[rev-vdW-DF2] (101) face of α-cristobalite SiO2 bearing 2.4 –OSi(CH3)3 and 2.4 –OH groups per square nanometer, band of the Si-O stretch of OH bonded to Si (one mode per cell) at the reacting site after the step O-H* + HfCl4 → O-HfCl3* + HCl, cell area 1.6 nm² (remark: one of several forms of this termination; the product may have lower forms): mean length of the stretching bonds = 1.632 Å